{"compound": "Ti(NMe2)4 adsorbed on 4H-SiC(0001), with one H on each top Si atom", "system": "molecular adsorption, coverage 1.02 nm⁻²", "method": "rev-vdW-DF2//r2SCAN+rVV10", "remark": "not checked against measurements", "adsorbate binding energy Eb (more negative = stronger binding) [eV]": -0.53}